Within r2SCAN+rVV10, Tl4SmDy3S8 (R-3m) is found to have an in-plane (ab) electron effective mass of 1.3 mₑ and a conduction-band effective mass along c of 0.75 mₑ.